First-principles data

[the RPA on formation and cohesion (on r²SCAN's orbitals)] NaCu3Ru4O12 in Im-3: cohesive energy by the RPA = 4.32 eV per atom, formation energy by the RPA = -1.00 eV per atom
[r²SCAN+rVV10] In2AlSb3 in No. 44: net moment = 0.00 μB/atom
[r2SCAN] Sc2SnSb in No. 63: net moment = 0.00 μB/atom
[r2SCAN] SrIr3Ge2 in No. 191: density = 12.63 g/cm³, energy above competing phases = 45 meV/atom, cohesive energy = 5.71 eV/atom, states at Fermi level = 0.39 per eV per atom
[r2SCAN] MnPd3Cu4 in Immm: density = 9.87 g/cm³, energy above competing phases = 15 meV/atom, cohesive energy = 4.11 eV/atom, states at Fermi level = 0.27 per eV per atom
[r²SCAN+U] TiV3O9 in No. 12 (remark: the magnetic order is undecided): net moment = 0.08 μB/atom
[r2SCAN] Co8N (100) in No. 225: surface energy = 2.08 J/m2
[r2SCAN] Fe2NiB in No. 82: net moment = 1.39 μB/atom
[r2SCAN] Rb2B2Se7 in No. 15: bulk modulus = 15 GPa
[diffusion Monte Carlo on cohesion (with LDA's fixed nodes, against r²SCAN)] orthorhombic KSCN: correction by diffusion Monte Carlo to the cohesive energy = -0.03 eV per atom
[r2SCAN] NbCu2 (10-10) in No. 191: work function = 5.14 eV
[r2SCAN] GdAuTe2 in No. 113: volume = 29.4 Å³/atom
[r2SCAN] NiRhAs in P4/nmm: density = 9.27 g/cm³, energy above competing phases = 160 meV/atom, cohesive energy = 4.57 eV/atom, states at Fermi level = 0.22 per eV per atom; vs experiment: density 10.19 g/cm³ (zaccariniite, Cu2Sb type, calculated from X-ray cell)
[r2SCAN] LiLaNi in Cmcm: energy of formation = -0.16 eV/atom
[r²SCAN+DMFT at 600 K with U = 2.4 eV, J = 0.93 eV and a fixed double counting, paramagnetic] Y3Ni6Zn5 in No. 71, u: 2.4, j: 0.93, double counting: fixed, bands: r2scan, kelvin: 600: paramagnet's gap by DMFT = 0.0 eV, mass enhancement by DMFT = 1.02, paramagnet's largest lasting local moment along one axis by DMFT = 0.04 μB, largest instantaneous local moment along one axis by DMFT = 0.954 μB
[r2SCAN] Ti4GeN3 in No. 194: shear modulus = 141 GPa, Young's modulus = 350 GPa
[r²SCAN+U+rVV10] Li4Sn3V5O16 in No. 1: calculated band gap = 0.86 eV
[r²SCAN+rVV10] Sb4Te3Se3 in R3m: density = 6.12 g/cm³, cohesive energy = 2.89 eV/atom
[Boltzmann equation in r²SCAN] ZrNiGa in No. 190, temperature: 300 (remark: without scattering by electrons; metallic, and in good metals electrons carry most of the heat; the lattice part leaves out scattering by electrons, so may be too high): mean lattice thermal conductivity at 300 K by the Boltzmann equation in r2SCAN = 5.16 W/(m K), lattice thermal conductivity in its worst direction at 300 K by the Boltzmann equation in r2SCAN = 4.96 W/(m K), ratio of the best direction's lattice thermal conductivity to the worst's at 300 K by the Boltzmann equation in r2SCAN = 1.12
[r2SCAN] Mn3Fe (013) in No. 47: surface energy = 1.92 J/m2
[r2SCAN] LiWRu2 in Fm-3m, (110) surface: work function = 4.36 eV
[r2SCAN] Mg4TeSe2S in No. 115: calculated band gap = 2.57 eV
[r2SCAN] ZrNiP2 in No. 129: energy of formation = -1.03 eV/atom
[r2SCAN] Fe5NiB2 in No. 140: calculated band gap = 0.00 eV
[r2SCAN] V3WIr4 in Cmmm (remark: the magnetic order is undecided): net moment = 0.09 μB/atom
[HSE06] C3H6ON2 in No. 88: calculated least direct gap = 6.63 eV
[r²SCAN+rVV10] SiClF3 (021) in No. 36: surface energy = 0.11 J/m2
[AFQMC on cohesion (with the RPA's size correction)] ZnAl2GeN4 in I-42m: cohesive energy by AFQMC = 4.98 eV per atom, share of the cohesive energy that comes from correlation = 41 %
[r2SCAN] In4AsP3 in I-42m: density = 4.93 g/cm³, energy above competing phases = 3 meV/atom, cohesive energy = 3.21 eV/atom
[PBEsol+DMFT at 600 K, paramagnetic] Ni2Mn3O8 in No. 12: largest instantaneous local moment along one axis by DMFT = 3.13 μB, paramagnet's largest lasting local moment along one axis by DMFT = 2.94 μB, gap of the paramagnet by DMFT = 2.21 eV
[r²SCAN+rVV10] Si4Te3Se in No. 13: energy of formation = 0.23 eV/atom
[diffusion Monte Carlo on cohesion (with LDA's fixed nodes, against r²SCAN)] xenotime YPO4 in I41/amd: correction by diffusion Monte Carlo to the cohesive energy = 0.09 eV per atom